According to r²SCAN, NdThOs3Si3 (neodymium thorium osmium silicide) (space group #129) (plane: (0 0 1), along: 1 0 0) has an ideal shear strength on the (001) plane along the a axis of 4.6 GPa and a shear strain at peak stress of 10 %.